Calculated properties

## V_N near the SiO₂/GaN interface on the polar faces of GaN, 0.7 Å into the GaN from interface 2, the N face, (000-1), of GaN against SiO2, at a site bonded to 3 Ga + 1 Si
HISS results
remark: one site in one model; the defect moves or rebonds away from this site; includes a wider rearrangement of the stack; the same calculation in HSE06 missed its lab check
trap energy E_T − E_V for the +3/+1 transition, with respect to the GaN valence band: 1.56 eV

## Ga dangling bond with three N back-bonds plus an added H atom near the interface between Si₃N₄ and the polar faces of GaN, 0.6 Å into the GaN from interface 1, the Ga face, (0001), of GaN against Si3N4
TASK results
remark: one site in one model; a metastable level in HSE06; a lower structure may be missing; the passivant doesn't stay bonded at the defect; a form with H as a separate proton is probably lower; the defect moves or rebonds away from this site; the same calculation in HSE06 missed its lab check
trap energy E_T − E_V for the -1/-2 transition, with respect to the GaN valence band: 0.75 eV